Computed values

RPBE gives the (120) surface of HfNi5Pt5ZnAl8 in I-4 an Ead of C using RPBE of 3.08 eV.
RPBE gives the (110) face of FeSi-type osmium monosilicide in P213, No. 198 an Ead of C using RPBE of 1.63 eV.
RPBE gives the (112) face of Co2 Fe1 Ga1 Ge1 Mn1 Ni2 in P-4m2, No. 115 (slab: large) an Ead of C using RPBE of 1.56 eV, an Ead of O using RPBE of -0.25 eV and a RPBE adsorption energy difference E_ads(C) − E_ads(O) of 1.81 eV.
RPBE gives the (010) face of Ca1 Ge2 Ir1 in Cmcm, No. 63 (slab: large) an Ead of C using RPBE of 3.34 eV, a RPBE adsorption energy of CH3 of 0.70 eV and an E_ads(C) − E_ads(CH3) (RPBE) of 2.64 eV.
RPBE gives the (11-21) surface of AcPtSn in P-62m an Ead of C using RPBE of 3.43 eV.
RPBE gives the (10-12) face of Ac1 Be1 Ge1 in P63/mmc, No. 194 an Ead of C using RPBE of 2.43 eV.
RPBE predicts that the (-112) face of B2 Pt13 in P-1, No. 2 has an Ead of C using RPBE of 2.94 eV, a RPBE adsorption energy of CH3 of -0.72 eV and an E_ads(C) − E_ads(CH3) (RPBE) of 3.66 eV.
RPBE gives the (11-20) face of Ga2 Ge1 Ni2 in P3m1, No. 156 an Ead of C using RPBE of 3.58 eV, a RPBE adsorption energy of CH3 of 0.99 eV and an E_ads(C) − E_ads(CH3) (RPBE) of 2.59 eV.